Calculated properties

Q: What does r2SCAN, with a whole hole give for Li₅MgSbTe₂ in Imm2 (element: Mg, hole: whole)?
A: The energy of the first inflection in the magnesium K-edge XANES in the full core-hole (FCH) approximation is 1306.3 eV, the position of the first Mg K-edge XANES peak (full core hole) is 1307.1 eV, the σ_abs at the first Mg K-edge XAS peak (FCH) is 0.389 Mb and the energy of the strongest Mg K-edge peak (full core hole) is 1307.1 eV.